Simulation summary

compound & case & method & remark & result \\
\hline
bare RuAl (110) substrate & surface Ru atom (bonded to 6 Al and 4 Ru; level with the surface's top heavy atom; one of 8 alike) & PBEsol ΔSCF on r2SCAN+rVV10 geometries & its lab check passed, but had no case like this; its calibration, in a metal, may not carry over & Ru 3d5/2 core-level binding energy relative to E$_{F}$ (calibrated against one experimental peak) 278.56 eV \\
clean Ru(0001) & surface Ru atom (bonded to H and 9 Ru, and to 2 C of the adsorbate; 0.1 Å above the adsorbate-free surface's top heavy atom) beside intact adsorbed acetylacetone (enol), adsorbate coverage of 0.99 per nm² & r2SCAN ΔSCF on r2SCAN+rVV10 geometries & its lab check passed, but had no case like this & Ru 3d5/2 core-level binding energy relative to E$_{F}$ (calibrated against one experimental peak) 279.69 eV; E$_{B}$(Ru 3d5/2) − E$_{B}$(substrate Ru 3d5/2) -0.30 eV; ΔBE_initial(Ru 3d5/2) vs. substrate peak -0.28 eV; final-state (screening) contribution to the Ru 3d5/2 binding energy shift from the substrate line -0.02 eV \\